Calculated properties

We ran GGA-PBEsol on K2InBO4 (space group F-43m) and found that its cell volume per atom is 15.9 Å^3/atom.